First-principles data

crystal  case  functional  remark  total spin population on the Al atoms [electrons]  total spin population on the Ge atoms [electrons]  total spin population on the N atoms [electrons]
wurtzite AlN  defect pair of Ge on the Al site and Ge on the Al site, q = -1, S = 1/2, approximate Cs symmetry  DD-PBE0 on HSE06 geometries  this charge is never the stable one  0.13  0.37  0.49